Simulation summary

## α-cristobalite SiO2(101) surface with 4.9 single silanol groups per nm², band of the O-H stretch of hydrogen-bonded OH bonded to Hf and Si (one mode per cell) at the reacting site after the step O-SiMe3* + HfCl4 → O-HfCl3* + SiMe3Cl (earlier: SiMe3(NMe2) binds at O-H and loses NMe2 as HNMe2), lateral cell size 1.6 nm²
rev-vdW-DF2 results
remark: not checked against measurements; the product may have lower forms
infrared intensity I⊥ (per cell, field perpendicular to the surface plane): 0.4 km/mol

## inverse spinel zinc orthostannate (P4122), As substituting for O, occupying Wyckoff position 8d, a site with 3 Zn and 1 Sn contacts averaging 2.04 Å
DD-RSH-CAM results
remark: a lower state may be missing; a further charge may be stable; this method missed its lab check
minimum stable charge q_min: -1 e

## Ta(NtBu)(NEt2)3 adsorbed on Si(110), with one H on each top Si atom, coverage 0.60 per nm², intact
RPBE-D3//r2SCAN+rVV10 results
remark: not checked against measurements
adsorption energy, defined as E(adsorbate/surface) − E(surface) − E(free adsorbate): -0.77 eV

## the reaction TiBr* → Ti* + Br* on Al-terminated Al3Ti(110) precovered with 5.7 Al(CH3) per nm², 1.4 nm² cell
RPBE//rev-vdW-DF2 results
remark: the layer has a lower arrangement that the search missed; the barrier may be too high, as the path starts above the reactants' lowest state; the saddle has no imaginary mode on a rigid slab; counts from the reactant's rearranged layer; the top may be too high, as its layer is in a higher form than the reactant's; the search may have missed a lower arrangement of the layer
transition-state destabilization relative to the clean surface, both energies referenced to the gas (positive = less stable): 0.23 eV

## monoclinic HfO2 (P21/c), Sc on Hf's site next to W on Hf's site, charge +1, atom: W with 7 O at 1.86 to 2.21 Å, part of the defect
r²SCAN results
ground-state partial charge on tungsten from Bader analysis: 3.04 e

## B1 magnesium oxide, O vacancy adjacent to B substituting for Mg, charge 0, spin 1/2, about Cs symmetry, nucleus: O with 6 Mg at 2.05 to 2.12 Å, 4.18 Å from the atom with the most spin, mean of 2 alike
HSE results
¹⁷O A_iso: -22.1 MHz
electron–nuclear dipolar coupling constant T for ¹⁷O (A∥ = A_iso + 2T): -2.22 MHz
electric quadrupole interaction constant eQV_zz/h of O-17: -0.14 MHz
quadrupolar asymmetry parameter ηQ: 0.31
net unpaired spin inside the atomic Voronoi polyhedron: 0.017 electrons
s contribution to the site's PAW-sphere spin magnetisation: 0.002 electrons

## amorphous In-Ga-Zn oxide (In:Ga:Zn = 2:3:1), In atom (neighbours O at 2.13, 2.14, 2.17, 2.25 and 2.30 Å; H at 1.94 Å; nearest metal In at 3.16 Å; 1.94 Å from the defect) at an O vacancy holding one H (charge 0; as H on metal; the missing O was bonded to 3 In; nearest metals In at 2.0 Å, In at 2.1 Å, Ga at 2.4 Å, In at 2.6 Å and Ga at 3.1 Å)
HSE06 on r2SCAN geometries results
remark: not checked against measurements; a learned potential made the glass; it may ionize in a larger cell; this method's Ga and In couplings were 30 to 70% too small in two measured radicals; the isotropic part lacks core polarization; this form is never the stable one in HSE06
¹¹⁵In hyperfine tensor average (Axx + Ayy + Azz)/3: 285 MHz
principal hyperfine parameter Aii of ¹¹⁵In (smallest in magnitude): 274 MHz
principal value of A(¹¹⁵In) with the second-largest magnitude: 275 MHz
strongest principal hyperfine coupling to the indium-115 nucleus: 307 MHz

## polar orthorhombic (Pca21) Hf0.5Zr0.5O2 with Pr on 12.5% of the cation sites and compensating vacancies on 3.12% of the O sites, stress-free, one quasi-random Hf14Zr14Pr4O62 cell
r2SCAN+rVV10 results
ECN of Pr: 6.8
d_mean(Pr), bond length: 2.379 Å
ECN of Hf: 6.5
d_mean(Hf), bond length: 2.124 Å
ECN of Zr: 6.5
d_mean(Zr), bond length: 2.144 Å

## reaction Ta((CH3)3CN)(HN(CH3)2)(N(CH3)2)2(NH)* → Ta((CH3)3CN)(N(CH3)2)2(NH)* + HN(CH3)2* on N-terminated ε-TaN(10-11)
harmonic transition-state theory on r2SCAN+rVV10//rev-vdW-DF2 results
remark: the same calculation in rev-vdW-DF2 missed its lab check on barriers; only an estimate, as no saddle converged
decadic logarithm of the forward rate coefficient in s⁻¹ at 200 °C: 6.7
decadic logarithm of the forward rate coefficient in s⁻¹ at 300 °C: 7.8
decadic logarithm of the forward rate coefficient in s⁻¹ at 400 °C: 8.6
log10 of the reverse rate constant in s⁻¹ at 300 °C, per site at unit coverages: -9.4

## hexagonal gallium nitride, interstitial Fe, in the energetically most favorable arrangement on its migration route
r²SCAN results
remark: a rival form or path lies close; the supercell may bias an open shell's anisotropy; not checked against measurements
min eig(Pij), elastic dipole tensor, q = +1, EF − E_VBM = 0 (positive for expansion): 17.6 eV
P2 (principal elastic dipole components ordered P1 ≤ P2 ≤ P3, positive = expansive), q = +1, EF = E_VBM: 19.7 eV
largest principal elastic dipole component, q = +1, Fermi level referenced to and set at the VBM (positive sign for lattice dilation): 20.5 eV

## gallium zinc oxide (amorphous, 5 Ga per 1 Zn), Ga atom (bonded to 4 O; to 5 O without the defect; 3.73 Å from the defect) at an O vacancy with one H 3.9 Å away (charge +1; as H on metal; the missing O was bonded to 3 Ga; the metals nearest to the vacant site are Ga at 1.8 Å, Ga at 2.1 Å, Ga at 2.4 Å, Ga at 2.9 Å and Ga at 3.2 Å)
r²SCAN results
remark: such values missed their lab check; a learned potential made the glass
NQCC C_Q for Ga-71: 15.7 MHz
ηQ: 0.20

## zinc blende SiGe, Co substituting for Si, an ordered alloy, charge -1, spin 1, about Cs symmetry, nucleus: Co with 4 Ge at 2.36 to 2.41 Å, part of the defect and with the most spin
HSE results
remark: not checked against measurements
⁵⁹Co nuclear quadrupole coupling constant: 51.3 MHz
quadrupolar asymmetry parameter ηQ: 0.09